We ran scalar-relativistic PBE0 on the Cu–Kr pair (neutral atoms, isolated) (lowest electronic state found, head-on collision, by centre-of-mass energy) (remark: not checked against measurements) and found that its distance of closest approach (at 1000 eV) is 0.588 Å and its distance of closest approach (at 3000 eV) is 0.4087 Å. When O_i in a TiN(001)/a-SiO₂/TiN(001) stack with 1.7 extra O atoms/nm² (1.8 Å from the electrode's outer plane at interface 2, 8.6×10¹³ per cm²) is calculated with GGA-PBEsol (remark: one site in one model), the number of Bader electrons that the electrode gains from the defect is -1.22 and the Bader charge of the O atom is -1.38 e. When the gas-phase dissociative electron attachment e⁻ + GeMe3(NSi2H6) → GeMe2(NSi2H6)⁻ + CH3 is calculated with r2SCAN-D4//ωB97X-D3(BJ) (remark: not checked against measurements), the thermochemical threshold energy at 0 K is 1.28 eV. We ran r2SCAN+rVV10 on the reaction [C5H14NSi]* + SiH(NMe2)3 → NMe2* + [C5H14NSi]SiH(NMe2)2* (SiH(NMe2)3 = tris(dimethylamino)silane) at a full inhibitor layer of (dimethylamino)trimethylsilane (bound by SiMe3(NMe2) → SiC5H14N* + ½ H2; 1.9 per nm²) on Ru (0001), bare (1.57 nm² cell) (remark: not checked against measurements; from a constrained structure, not a true saddle) and found that its transition-state energy (relative to the separated reactants) is 3.73 eV and its activation barrier (from the adsorbed state) is 4.31 eV.